DFT results

ordered ZnGe0.5Si0.5N2 [I-4], at 600 K; r2SCAN; phononic part of the thermal conductivity 22 W/mK; isotope-pure lattice thermal conductivity (LTC) 23 W/mK; lattice thermal conductivity of a polycrystal with 100 nm grains 9.4 W/mK; lattice thermal diffusivity 6.6 mm²/s; heat capacity at constant volume (C_v) 3.41 MJ/(m³ K); anharmonic phonon line width in % of frequency (heat-capacity-weighted average) 1.3
NaEuGeO4 [Pnma], at 600 K; r2SCAN; κ_ph ∥ a 1.7 W/mK; lattice thermal conductivity along [010] 2.2 W/mK; LTC along the c-axis 1.9 W/mK
NaYSiO4 [Pnma], at 300 K; r2SCAN; phononic part of the thermal conductivity 5.5 W/mK; isotope-pure lattice thermal conductivity (LTC) 5.5 W/mK; lattice thermal conductivity of a polycrystal with 100 nm grains 3.9 W/mK; lattice thermal diffusivity 2.4 mm²/s; heat capacity at constant volume (C_v) 2.28 MJ/(m³ K); anharmonic phonon line width in % of frequency (heat-capacity-weighted average) 1.6
ScGaO3 [C2/c], at 300 K; r2SCAN; phononic part of the thermal conductivity 15 W/mK; isotope-pure lattice thermal conductivity (LTC) 15 W/mK; lattice thermal conductivity of a polycrystal with 100 nm grains 7.8 W/mK; lattice thermal diffusivity 5.7 mm²/s; heat capacity at constant volume (C_v) 2.63 MJ/(m³ K); anharmonic phonon line width in % of frequency (heat-capacity-weighted average) 1.1
GeAsP [C2], at 300 K; r2SCAN+rVV10; κ_ph ∥ a 5.4 W/mK; lattice thermal conductivity along [010] 22 W/mK; LTC along the c-axis 21 W/mK
MgSnTeO6 [P-31c], at 300 K; r2SCAN; phononic part of the thermal conductivity 8.9 W/mK; isotope-pure lattice thermal conductivity (LTC) 9.2 W/mK; lattice thermal conductivity of a polycrystal with 100 nm grains 5.9 W/mK; lattice thermal diffusivity 3.5 mm²/s; heat capacity at constant volume (C_v) 2.56 MJ/(m³ K); anharmonic phonon line width in % of frequency (heat-capacity-weighted average) 1.3
ordered BaTe0.25Se0.25S0.5 [P2/m], at 300 K; r2SCAN+rVV10; phononic part of the thermal conductivity 3.3 W/mK; isotope-pure lattice thermal conductivity (LTC) 3.3 W/mK; lattice thermal conductivity of a polycrystal with 100 nm grains 2.1 W/mK; lattice thermal diffusivity 2.9 mm²/s; heat capacity at constant volume (C_v) 1.12 MJ/(m³ K); anharmonic phonon line width in % of frequency (heat-capacity-weighted average) 2.0
MgNiW2O8 [P1], at 300 K; r2SCAN+U; κ_ph ∥ a 6.3 W/mK; lattice thermal conductivity along [010] 5.5 W/mK; LTC along the c-axis 4.0 W/mK
spinel MnCr2S4 [Fd-3m], at 300 K; r2SCAN; phononic part of the thermal conductivity 18 W/mK; isotope-pure lattice thermal conductivity (LTC) 18 W/mK; lattice thermal conductivity of a polycrystal with 100 nm grains 8.1 W/mK; lattice thermal diffusivity 9.2 mm²/s; heat capacity at constant volume (C_v) 1.98 MJ/(m³ K); anharmonic phonon line width in % of frequency (heat-capacity-weighted average) 0.57
Sm4Si2O7S3 [I41/amd], at 600 K; r2SCAN; phononic part of the thermal conductivity 1.0 W/mK; isotope-pure lattice thermal conductivity (LTC) 1.0 W/mK; lattice thermal conductivity of a polycrystal with 100 nm grains 0.95 W/mK; lattice thermal diffusivity 0.41 mm²/s; heat capacity at constant volume (C_v) 2.48 MJ/(m³ K); anharmonic phonon line width in % of frequency (heat-capacity-weighted average) 6.3
Ca6MnN5 [P63/mcm], at 600 K; r2SCAN; phononic part of the thermal conductivity 2.6 W/mK; isotope-pure lattice thermal conductivity (LTC) 2.6 W/mK; lattice thermal conductivity of a polycrystal with 100 nm grains 2.2 W/mK; lattice thermal diffusivity 1.1 mm²/s; heat capacity at constant volume (C_v) 2.31 MJ/(m³ K); anharmonic phonon line width in % of frequency (heat-capacity-weighted average) 5.1
CsYZnSe3 [Cmcm], at 300 K; r2SCAN+rVV10; phononic part of the thermal conductivity 1.7 W/mK; isotope-pure lattice thermal conductivity (LTC) 1.7 W/mK; lattice thermal conductivity of a polycrystal with 100 nm grains 1.3 W/mK; lattice thermal diffusivity 1.2 mm²/s; heat capacity at constant volume (C_v) 1.35 MJ/(m³ K); anharmonic phonon line width in % of frequency (heat-capacity-weighted average) 2.0
Ba2CuO2Cl [R-3m], at 300 K; r2SCAN; κ_ph ∥ a 3.9 W/mK; lattice thermal conductivity along [010] 3.9 W/mK; LTC along the c-axis 3.0 W/mK
Ca2Al2SiO7 [P21], at 300 K; r2SCAN; phononic part of the thermal conductivity 2.0 W/mK; isotope-pure lattice thermal conductivity (LTC) 2.0 W/mK; lattice thermal conductivity of a polycrystal with 100 nm grains 1.8 W/mK; lattice thermal diffusivity 0.86 mm²/s; heat capacity at constant volume (C_v) 2.29 MJ/(m³ K); anharmonic phonon line width in % of frequency (heat-capacity-weighted average) 4.2
BaCaCuO3 [C2/m], at 300 K; r2SCAN; phononic part of the thermal conductivity 4.2 W/mK; isotope-pure lattice thermal conductivity (LTC) 4.2 W/mK; lattice thermal conductivity of a polycrystal with 100 nm grains 3.0 W/mK; lattice thermal diffusivity 1.7 mm²/s; heat capacity at constant volume (C_v) 2.44 MJ/(m³ K); anharmonic phonon line width in % of frequency (heat-capacity-weighted average) 2.7
KTb2CuS4 [Cmcm], at 300 K; r2SCAN; phononic part of the thermal conductivity 3.1 W/mK; isotope-pure lattice thermal conductivity (LTC) 3.1 W/mK; lattice thermal conductivity of a polycrystal with 100 nm grains 2.1 W/mK; lattice thermal diffusivity 1.8 mm²/s; heat capacity at constant volume (C_v) 1.69 MJ/(m³ K); anharmonic phonon line width in % of frequency (heat-capacity-weighted average) 2.1